Computed values

When cyclo[CH2CH2CH2CH2CH2CH2]_ads → cyclo[CH2CH2CH2CH2CH2CH]_ads + H_ads at the nickel (111) surface is calculated with rev-vdW-DF2, the d(C–H) at the transition state for the bond being cleaved is 1.66 Å, the rigid-slab imaginary frequency at the first-order saddle point, given as a positive number is 829 cm-1, the net Bader charge of the adsorbate at the transition state is -0.10 e and the ZPVE correction to the forward barrier height is -0.15 eV.
When the reaction Ru(EtCp)(dmpd)* → Ru(cyclo[C(CHCH3)CHCHCHCH])(dmpd)* + H* on Ru(0001) precovered with 7.5 NH per nm² (1.59 nm² cell, dmpd: 2,4-dimethylpentadienyl) is calculated with rev-vdW-DF2, the d(C–H) at the transition state for the bond being cleaved is 1.65 Å, the rigid-slab imaginary frequency at the first-order saddle point, given as a positive number is 932 cm-1, the net Bader charge of the adsorbate at the transition state is -0.27 e and the ZPVE correction to the forward barrier height is -0.18 eV.
We ran rev-vdW-DF2 on the reaction Me-amd* → CH3NC(CH3)NCH2* + H* on Al/Sc-terminated Al3Sc(111) (Me-amd: N,N'-dimethylacetamidinate) and found that its d(C–H) at the transition state for the bond being cleaved is 1.93 Å, its rigid-slab imaginary frequency at the first-order saddle point, given as a positive number is 399 cm-1, its net Bader charge of the adsorbate at the transition state is -2.66 e and its ZPVE correction to the forward barrier height is -0.19 eV.
We ran rev-vdW-DF2 on the dissociation of adsorbed C2H2 into adsorbed CHC and H on Rh(211) and found that its d(C–H) at the transition state for the bond being cleaved is 1.55 Å, its rigid-slab imaginary frequency at the first-order saddle point, given as a positive number is 759 cm-1, its net Bader charge of the adsorbate at the transition state is -0.45 e and its ZPVE correction to the forward barrier height is -0.15 eV.
We ran rev-vdW-DF2 on the dissociation of adsorbed CH3CHCHCH2 into adsorbed CH2CHCHCH2 and H on Ir(211) and found that its d(C–H) at the transition state for the bond being cleaved is 1.50 Å, its rigid-slab imaginary frequency at the first-order saddle point, given as a positive number is 843 cm-1, its net Bader charge of the adsorbate at the transition state is -0.06 e and its ZPVE correction to the forward barrier height is -0.14 eV.
When cyclo[C(CHCH2)CHCHCHCH]_ads → cyclo[C(CHCH)CHCHCHCH]_ads + H_ads at the molybdenum (110) surface is calculated with rev-vdW-DF2, the d(C–H) at the transition state for the bond being cleaved is 1.45 Å, the rigid-slab imaginary frequency at the first-order saddle point, given as a positive number is 891 cm-1, the net Bader charge of the adsorbate at the transition state is -1.78 e and the ZPVE correction to the forward barrier height is -0.14 eV.
We ran rev-vdW-DF2 on the dissociation of adsorbed CH3CHCH3 into adsorbed CH3CCH3 and H on W(110) and found that its d(C–H) at the transition state for the bond being cleaved is 1.62 Å, its rigid-slab imaginary frequency at the first-order saddle point, given as a positive number is 911 cm-1, its net Bader charge of the adsorbate at the transition state is -0.72 e and its ZPVE correction to the forward barrier height is -0.16 eV.
When the loss of one H atom from adsorbed CH3N(CH2)CH2CHN(CH3)CH3 to the Co/Si-terminated CoSi(100) surface, leaving CH3N(CH2)CH2CHN(CH2)CH3* and H* is calculated with rev-vdW-DF2, the d(C–H) at the transition state for the bond being cleaved is 1.63 Å, the rigid-slab imaginary frequency at the first-order saddle point, given as a positive number is 573 cm-1, the net Bader charge of the adsorbate at the transition state is -0.71 e and the ZPVE correction to the forward barrier height is -0.18 eV.